DFT results

CaScZn2 (P4/mmm, tetragonal)
functional: r2SCAN
shear modulus: 36.8 GPa
Young's modulus: 90.3 GPa
Poisson ratio: 0.23
density: 4.24 g/cm³
hydrostatic bulk modulus: 55.0 GPa
universal anisotropy index: 0.84

Rb2Pd3S4 (Fddd, orthorhombic)
functional: r2SCAN
shear modulus: 10.8 GPa
Young's modulus: 28.6 GPa
Poisson ratio: 0.32
density: 4.57 g/cm³
hydrostatic bulk modulus: 22.9 GPa
universal anisotropy index: 0.91

ZrPd5As (P4/mmm, tetragonal)
functional: r2SCAN
shear modulus: 51.2 GPa
Young's modulus: 139 GPa
Poisson ratio: 0.36
density: 10.1 g/cm³
hydrostatic bulk modulus: 166 GPa
universal anisotropy index: 0.43

Mg3Al4 (R-3m, rhombohedral)
functional: r2SCAN
shear modulus: 18.6 GPa
Young's modulus: 49.6 GPa
Poisson ratio: 0.33
density: 2.23 g/cm³
hydrostatic bulk modulus: 46.8 GPa
universal anisotropy index: 2.4

MgInSb (Pnma)
functional: r²SCAN+rVV10
shear modulus: 20.4 GPa
Young's modulus: 51.6 GPa
Poisson ratio: 0.26
density: 5.20 g/cm³
hydrostatic bulk modulus: 36.3 GPa
universal anisotropy index: 0.50

SrNiO3 (Pm-3m)
functional: r²SCAN+U
shear modulus: 68.8 GPa
Young's modulus: 177 GPa
Poisson ratio: 0.29
density: 5.73 g/cm³
hydrostatic bulk modulus: 139 GPa
universal anisotropy index: 0.16

KZnB3O6 (P-1, triclinic)
functional: r2SCAN
shear modulus: 25.7 GPa
Young's modulus: 65.1 GPa
Poisson ratio: 0.27
density: 2.86 g/cm³
hydrostatic bulk modulus: 32.5 GPa
universal anisotropy index: 5.2

Mn3Pd4Cu (Fmmm, orthorhombic)
functional: r2SCAN
shear modulus: 65.6 GPa
Young's modulus: 172 GPa
Poisson ratio: 0.31
density: 9.45 g/cm³
hydrostatic bulk modulus: 148 GPa
universal anisotropy index: 1.1

Sr(OH)Cl·4H2O (P-1, triclinic)
functional: r²SCAN+rVV10
shear modulus: 13.4 GPa
Young's modulus: 35.6 GPa
Poisson ratio: 0.33
density: 2.28 g/cm³
hydrostatic bulk modulus: 34.2 GPa
universal anisotropy index: 2.2

Sc5O6 (C2/m)
functional: r2SCAN
shear modulus: 106 GPa
Young's modulus: 262 GPa
Poisson ratio: 0.24
density: 4.19 g/cm³
hydrostatic bulk modulus: 166 GPa
universal anisotropy index: 0.20

FeRh5Ga6 (Immm, orthorhombic)
functional: r2SCAN
shear modulus: 81.0 GPa
Young's modulus: 213 GPa
Poisson ratio: 0.32
density: 10.3 g/cm³
hydrostatic bulk modulus: 194 GPa
universal anisotropy index: 0.12

Ta7B4C4 (Immm, orthorhombic)
functional: r2SCAN
shear modulus: 216 GPa
Young's modulus: 530 GPa
Poisson ratio: 0.23
density: 14 g/cm³
hydrostatic bulk modulus: 321 GPa
universal anisotropy index: 0.15